{"compound": "Ba7Cu16ScO16", "space_group": "No. 121", "method": "r2SCANh", "computed E_gap [eV]": 0.0}
{"compound": "MgCdZn2Se4", "space_group": "No. 82", "method": "r2SCAN+rVV10", "computed E_gap [eV]": 1.9}
{"compound": "Cu2CdSnSe3S", "space_group": "No. 8", "method": "r2SCAN+rVV10", "E_f [eV atom⁻¹]": -0.5}
{"compound": "SrCd3O4(201) slab", "space_group": "No. 65", "method": "DFT (r2SCAN)", "IP [eV]": 4.5}